Q: What does ωB97X-D3(BJ) give for gaseous W(CO)3(PH3)⁻ (doublet, anion of: tricarbonyl(phosphine)tungsten)?
A: The largest C-W-P angle is 176 degrees.